## monoclinic Cs2WO2F4 (C2/m, #12)
HISS results
computed electronic band gap: 5.09 eV